Simulation summary

r2SCAN predicts that In₂Al₅Sb₆As (space group R3m) (biaxially strained by -4.5% in the (0001) plane, cell otherwise fixed) (remark: doubtful: two programs disagree under PBEsol) has a strain energy per atom of 55.23 meV per atom. rigid-ion Morse (force field) predicts that SrSnO3 (space group Imma) (+1% biaxial strain in the (100) plane) has a strain energy per atom of 2.467 meV per atom and a direction-averaged in-plane stress σip (positive for tension) of 2.912 GPa. r2SCAN gives intermetallic Sc₄RhCo₂Hg (space group R-3m) (+1.2% equibiaxial strain in (0001)) (remark: doubtful) a strain energy per atom of 2.835 meV per atom and a direction-averaged in-plane stress σip (positive for tension) of 2.159 GPa. r2SCAN+D3(BJ) predicts that intermetallic Nb₇Mo (space group P4/mmm) (biaxially strained by +1.5% in the (110) plane, cell otherwise fixed) (remark: doubtful) has a strain energy per atom of 9.874 meV per atom. MACE-MPA-0 (machine-learned potential) gives BaMgF₄ (barium magnesium fluoride) (space group Cmcm) (uniaxial strain ε = +2% along [010]) a strain energy per atom of 0.975 meV per atom and a σ (uniaxial, tension positive) of 1.027 GPa. r2SCAN predicts that RbSc₅Te₈ (rubidium scandium telluride) (space group C2/m) (uniaxial ε_[100] = +2%, ε⊥ = 0) has a strain energy per atom of 2.039 meV per atom and a σ (uniaxial, tension positive) of 1.068 GPa. EAM (force field) predicts that intermetallic Co₄PdCu (space group P-6) (uniaxial strain ε = +1.6% along [11-20]) has a strain energy per atom of 1.309 meV per atom and a σ (uniaxial, tension positive) of 2.216 GPa. MACE-MPA-0 (machine-learned potential) predicts that Fe₂TeSeS₂ (space group Pm) (+3% equibiaxial strain in (100)) has a strain energy per atom of 14.54 meV per atom and a direction-averaged in-plane stress σip (positive for tension) of 4.584 GPa.